Heusler Ni2MgSn(110) surface, 10.8 Å film by PBE+rVV10L => E_vac − EF 4.24 eV
iron monoboride(001) surface (Pnma, orthorhombic), 4.0 Å film by PBEsol => surface energy σ 3.23 J/m²